zirconium cobalt germanide Zr₂CoGe (space group P2₁/m, No. 11) by SevenNet-0 (machine-learned potential) => energy of formation -0.62 eV per atom
RhNi2Ag3 (space group P4/mmm) by r2SCAN+rVV10 => energy of formation 0.34 eV per atom